Formula	Space group	Functional	Formation enthalpy [eV per atom]
InPb3Te4	Fm-3m, No. 225	r²SCAN+rVV10	-0.44
Na3Mn3BiP2	C2/m	DFT (r2SCAN)	-0.57
RhLuF8	Cccm, No. 66	DFT (r2SCAN)	-2.65
NaKTe2	Pmma, No. 51	r²SCAN+rVV10	-0.89